Calculated properties

Q: What does r2SCAN+SOC give for the (11-20) surface of BaPdGe2 (R-3m) (8.6 Å film) (remark: doubtful: it includes the strain energy of another functional's geometry)?
A: The surface energy is 0.7 J/m2.

Q: What does BEEF-vdW give for a (0001)-oriented Cu3Zn surface (P63/mmc) (film thickness 8.4 Å) (remark: doubtful: it includes the strain energy of another functional's geometry)?
A: The surface energy is 1.1 J/m2.

Q: What does r2SCAN+SOC give for a (100)-oriented V3W2Mo3 surface (Immm) (film thickness 6.1 Å)?
A: The surface energy is 3.5 J/m2.

Q: What does GGA-PBEsol give for a (001)-oriented KNaZnSe2 surface (C2/c) (film thickness 8.1 Å)?
A: The surface energy is 0.3 J/m2.

Q: What does MACE-MPA-0 (machine-learned potential) give for a (001)-oriented La2PtPd2 surface (Immm) (film thickness 4.0 Å)?
A: The surface energy is 1.3 J/m2.

Q: What does HSE12 give for a (0001)-oriented hexagonal close-packed Sn surface (film thickness 16.0 Å) (remark: doubtful: it includes the strain energy of another functional's geometry)?
A: The surface energy is 0.5 J/m2.
In the lab, Sn (I41/amd) shows a mean surface energy of 0.68 J/m² (at the melting point).

Task: estimate the r²SCAN result for a (100)-oriented Nb2Mo surface (I4/mmm) (film thickness 8.0 Å).
Answer: surface energy 2.9 J/m2

Task: estimate the HSE result for a (11-20)-oriented ordered In0.4Ga0.6P0.2Sb0.8 surface (R3m) (film thickness 8.7 Å) (remark: doubtful: it includes the strain energy of another functional's geometry).
Answer: surface energy 0.4 J/m2

Q: What does OFR2 give for a (110)-oriented SrCa2Ga surface (P4/mmm) (film thickness 7.9 Å) (remark: doubtful: it includes the strain energy of another functional's geometry)?
A: The surface energy is 0.5 J/m2.

Q: What does GGA-PBEsol give for a (10-10)-oriented InGa3Al2N6 surface (P31m) (film thickness 14.5 Å)?
A: The surface energy is 2.1 J/m2.

Task: estimate the GGA-PBEsol result for a (001)-oriented Sr2Ga3 surface (Cmcm) (film thickness 8.6 Å).
Answer: surface energy 0.9 J/m2

Task: estimate the r2SCAN+D3(BJ)-ATM result for the (110) surface of Ca4Al2N (I41/amd) (6.8 Å film).
Answer: surface energy 1.1 J/m2

Q: What does vdW-DF-C09 give for a (010)-oriented ordered Sc0.75Al0.25N surface (Pmmn) (film thickness 11.1 Å) (remark: doubtful: it includes the strain energy of another functional's geometry)?
A: The surface energy is 1.6 J/m2.

Task: estimate the GGA-PBEsol result for a (010)-oriented MnAlSi surface (Pnma) (film thickness 9.1 Å).
Answer: surface energy 2.7 J/m2

Task: estimate the r²SCAN result for a (001)-oriented Co5Ga6 surface (Immm) (film thickness 6.0 Å).
Answer: surface energy 1.6 J/m2

Task: estimate the DFT-LDA result for a (100)-oriented Fe4Pt4Ni surface (I4/mmm) (film thickness 16.1 Å) (remark: doubtful: it includes the strain energy of another functional's geometry).
Answer: surface energy 3.0 J/m2

Task: estimate the r2SCAN+D3(BJ) result for a (010)-oriented Y4N2STe2 surface (C2/m) (film thickness 7.9 Å) (remark: doubtful: it includes the strain energy of another functional's geometry).
Answer: surface energy 1.2 J/m2

Task: estimate the DFT-LDA result for a (001)-oriented MnSe2O5 surface (C2/c) (film thickness 7.6 Å) (remark: doubtful: it includes the strain energy of another functional's geometry).
Answer: surface energy 0.4 J/m2

Q: What does HSE give for the (11-20) surface of Hf4AuC2P (P-6m2) (8.3 Å film) (remark: doubtful: it includes the strain energy of another functional's geometry)?
A: The surface energy is 2.2 J/m2.

Task: estimate the r²SCAN result for a (0001)-oriented NbCo2Ni surface (R-3m) (film thickness 18.5 Å).
Answer: surface energy 2.8 J/m2

Task: estimate the PET-OMAD-S (machine-learned potential) result for the (110) surface of MgSc2Zn (P4mm) (4.4 Å film).
Answer: surface energy 1.0 J/m2

Q: What does r2SCAN+D3(BJ)-ATM give for a (110)-oriented Sc2PdAg surface (P4/mmm) (film thickness 9.4 Å)?
A: The surface energy is 1.4 J/m2.

Q: What does mBEEF give for a (001)-oriented Ni2SnAs surface (Pmmn) (film thickness 13.0 Å) (remark: doubtful: it includes the strain energy of another functional's geometry)?
A: The surface energy is 1.1 J/m2.

Task: estimate the r²SCAN result for a (001)-oriented cubic PdSe2 surface (film thickness 9.3 Å).
Answer: surface energy 0.3 J/m2